DFT results

[transition-state theory on HSE06-D3(BJ)//r²SCAN+rVV10] Si0.5Ge0.5(100)-2×1 with one H saturating the dangling bond of each dimer atom, etch step (*Ge)(*Si)Ge(OH)2 + H2O(g) + H2O(g) → (*Si)Ge(OH)3 + *GeH + H2O(g) (H2O breaking the Ge-Ge back bond, with a second H2O as the proton's relay; once the site has reacted with 1 H2O), Ge centre, initial d(Ge–O) = 1.79, 1.80 Å, d(Ge–Si) = 2.40 Å, d(Ge–Ge) = 2.44 Å, breaking the bond initially 2.44 Å long, 1.22 nm² cell (remark: r2SCAN+rVV10 missed its lab check on barriers; one random arrangement of the alloy): log10 of the rate constant in s⁻¹ for reaction from the adsorbed state at 25 °C = -25.7, log10 of the rate constant in s⁻¹ for reaction from the adsorbed state at 250 °C = -9.8, log10 of the rate constant in s⁻¹ for reaction from the adsorbed state at 600 °C = -1.3